Calculated properties

transition-state theory on rev-vdW-DF2//r²SCAN+rVV10 run on pristine W(110), reaction Hf(NMe2)4 → Hf(NMe2)3* + NMe2* (Hf(NMe2)4 = tetrakis(dimethylamido)hafnium) at a full inhibitor layer of butyl(dimethylamino)dimethylsilane (bound by SiMe2(nBu)(NMe2) → SiC8H20N* + ½ H2; 2.0 per nm²), less one molecule per cell,, supercell area 1.48 nm², p_gas = 10 Pa (remark: not checked against measurements; from a constrained structure, not a true saddle; the top may be a constrained point on the way into the layer; with estimated vibrations) finished: activation energy for reaction out of the adsorbed state from the Arrhenius equation at 250 °C = 0.42 eV, common logarithm of the forward reaction rate coefficient (per second, from the adsorbed state) at 250 °C = 4.9, log10(k_rev/s⁻¹) at 250 °C = 2.4, log10 of the site-normalized forward reaction rate in s⁻¹ at 250 °C, treating the reaction as irreversible = -4.3
transition-state theory on HSE06-D3(BJ)//r²SCAN+rVV10 run on a-Si₃N₄ with 4.3 NH₂/nm² and 4.3 NH/nm², reaction N-H* + HfCl4 → N-HfCl3* + HCl at a full inhibitor layer of acetic acid (bound by AcOH + NH2* → C2H3O2* + NH3; 4.3 per nm²), supercell area 1.16 nm², p_gas = 10 Pa (remark: not checked against measurements; its edge-sharing tetrahedra may be unusually reactive; one patch of a glass that a learned potential made; the slab has a lower form; with estimated vibrations) finished: activation energy for reaction out of the adsorbed state from the Arrhenius equation at 250 °C = 2.11 eV, common logarithm of the forward reaction rate coefficient (per second, from the adsorbed state) at 250 °C = -7.2, log10(k_rev/s⁻¹) at 250 °C = 13.0, lg of the reactive collision probability at the surface at 250 °C = -7.4
transition-state theory on r²SCAN+rVV10 run on methylated amorphous SiO₂ as a model for SiOCH, with 2.8 Si–CH₃ nm⁻² and 1.4 OH nm⁻², reaction O-H* + SiMe3(NEt2) → O-SiMe3* + HNEt2 (SiMe3(NEt2) = (diethylamino)trimethylsilane), supercell area 1.45 nm², p_gas = 10 Pa (remark: this method missed its lab check on sticking probabilities; one patch of a glass that a learned potential made; the slab may have a lower form) finished: activation energy for reaction out of the adsorbed state from the Arrhenius equation at 250 °C = 0.58 eV, log10 of the forward prefactor in s⁻¹ at 250 °C, with the adsorbed state as the initial state = 11.6, common logarithm of the forward reaction rate coefficient (per second, from the adsorbed state) at 250 °C = 6.1, log10(k_rev/s⁻¹) at 250 °C = 0.1, lg of the reactive collision probability at the surface at 250 °C = -5.2
transition-state theory on r²SCAN+rVV10 run on pristine Ru(0001), reaction CF3COOH → O2CCF3* + H*, supercell area 1.01 nm², p_gas = 10 Pa (remark: this method missed its lab check on sticking probabilities) finished: activation energy for reaction out of the adsorbed state from the Arrhenius equation at 250 °C = 0.53 eV, log10 of the forward prefactor in s⁻¹ at 250 °C, with the adsorbed state as the initial state = 14.3, common logarithm of the forward reaction rate coefficient (per second, from the adsorbed state) at 250 °C = 9.2, log10(k_rev/s⁻¹) at 250 °C = -0.5, lg of the reactive collision probability at the surface at 250 °C = 0.0
transition-state theory on r²SCAN+rVV10 run on bare Cu(111), reaction Hf(MeCp)2Me(OMe) → Hf(MeCp)2(OMe)* + Me* (Hf(MeCp)2Me(OMe) = methoxo(methyl)bis(methylcyclopentadienyl)hafnium) at a full inhibitor layer of acetylacetone (enol) (bound by Hacac → C5H7O2* + ½ H2; 2.7 per nm²), less one molecule per cell,, 1.48 nm² cell, gas at 10 Pa (remark: not checked against measurements; a lower path may exist; from a constrained structure, not a true saddle; the inhibitors move aside, over an unknown barrier; with estimated vibrations) finished: activation energy for reaction out of the adsorbed state from the Arrhenius equation at 250 °C = 1.30 eV, log10 of the forward prefactor in s⁻¹ at 250 °C, with the adsorbed state as the initial state = 11.6, common logarithm of the forward reaction rate coefficient (per second, from the adsorbed state) at 250 °C = -0.9, log10(k_rev/s⁻¹) at 250 °C = 4.7, log10 of the site-normalized forward reaction rate in s⁻¹ at 250 °C, treating the reaction as irreversible = -5.1
transition-state theory on rev-vdW-DF2//r²SCAN+rVV10 run on amorphous Al₂O₃ surface with an OH density of 7.2 nm⁻², reaction [C2H5O]* + MoF6 → F* + [C2H5O]MoF5 at a full inhibitor layer of ethanol (bound by EtOH + OH* → C2H5O* + H2O; 5.4 per nm²), less one molecule per cell,, supercell area 1.11 nm², p_gas = 10 Pa (remark: not checked against measurements; from a constrained structure, not a true saddle; one patch of a glass that a learned potential made; the slab has a lower form; with estimated vibrations) finished: activation energy for reaction out of the adsorbed state from the Arrhenius equation at 400 °C = 0.49 eV, common logarithm of the forward reaction rate coefficient (per second, from the adsorbed state) at 400 °C = 9.6, log10(k_rev/s⁻¹) at 400 °C = 3.2, lg of the reactive collision probability at the surface at 400 °C = -4.1
transition-state theory on HSE06-D3(BJ)//r²SCAN+rVV10 run on amorphous HfO₂ surface with an OH density of 6.7 nm⁻², reaction O-H* + MoO2Cl2 → O-MoO2Cl* + HCl, supercell area 1.19 nm², p_gas = 10 Pa (remark: r2SCAN+rVV10 missed its lab check on sticking probabilities; a lower path may exist; one patch of a glass that a learned potential made; with estimated vibrations) finished: activation energy for reaction out of the adsorbed state from the Arrhenius equation at 250 °C = 0.65 eV, common logarithm of the forward reaction rate coefficient (per second, from the adsorbed state) at 250 °C = 7.1, log10(k_rev/s⁻¹) at 250 °C = 11.8, lg of the reactive collision probability at the surface at 250 °C = 0.0
transition-state theory on optB88-vdW//r²SCAN+rVV10 run on clean TiN(100), reaction MoO2Cl2 → MoO2Cl* + Cl* at a full inhibitor layer of acetylacetone (enol) (bound by Hacac → C5H7O2* + ½ H2; 3.4 per nm²), less one molecule per cell,, supercell area 1.78 nm², p_gas = 10 Pa (remark: not checked against measurements; from a constrained structure, not a true saddle; its electronic state is in doubt; the adsorbed precursor is ionized, so this holds only at about one per cell; the rate leaves out the wait in a deeper state, so may be far too fast; the top may be a constrained point on the way into the layer; with estimated vibrations) finished: activation energy for reaction out of the adsorbed state from the Arrhenius equation at 400 °C = 0.22 eV, common logarithm of the forward reaction rate coefficient (per second, from the adsorbed state) at 400 °C = 10.5
transition-state theory on optB88-vdW//r²SCAN+rVV10 run on pristine Mo(110), reaction MoO2Cl2 → MoO2Cl* + Cl* at a full inhibitor layer of 3-hexyne (bound by hexyne → C6H9* + ½ H2; 3.3 per nm²), supercell area 1.54 nm², p_gas = 10 Pa (remark: not checked against measurements; from a constrained structure, not a true saddle; the adsorbed precursor is ionized, so this holds only at about one per cell; the top may be a constrained point on the way into the layer; with estimated vibrations) finished: activation energy for reaction out of the adsorbed state from the Arrhenius equation at 400 °C = 0.67 eV, common logarithm of the forward reaction rate coefficient (per second, from the adsorbed state) at 400 °C = 6.8
transition-state theory on ωB97M-V//r²SCAN+rVV10 run on Si(100)-(2×1) with H-Si-Si-H surface dimers (one H per dimer atom), reaction Ru(dmbd)(CO)3 → Ru(dmbd)(CO)2* + CO (Ru(dmbd)(CO)3 = tricarbonyl(2,3-dimethylbutadiene)ruthenium), supercell area 1.18 nm², p_gas = 10 Pa (remark: r2SCAN+rVV10 missed its lab check on sticking probabilities; with estimated vibrations) finished: activation energy for reaction out of the adsorbed state from the Arrhenius equation at 250 °C = 1.53 eV, common logarithm of the forward reaction rate coefficient (per second, from the adsorbed state) at 250 °C = -0.8, log10(k_rev/s⁻¹) at 250 °C = 2.6, lg of the reactive collision probability at the surface at 250 °C = -13.2